{"compound": "Pb5STe3Se", "space_group": "Imm2", "method": "DFT-r2SCAN", "remark": "doubtful: the cell and its end members may not have kept one structure", "mixing enthalpy with respect to Immm Pb5SSe4 and Immm Pb5STe4 [meV per atom]": 13.69}